{"compound": "dissociative electron attachment to gas-phase WOBr₂ yielding WBr₂⁻ + O", "method": "r²SCAN-D4//ωB97X-D3(BJ)", "remark": "not checked against measurements; a ground state's spin is unsure", "thermochemical threshold energy at 0 K [eV]": 5.82}
{"compound": "gas-phase dissociative ionization e⁻ + LaCl3(OMe2) → LaCl2(OMe2) + Cl⁺ + 2 e⁻", "method": "r²SCAN-D4//ωB97X-D3(BJ)", "remark": "not checked against measurements", "thermochemical threshold energy at 0 K [eV]": 18.53}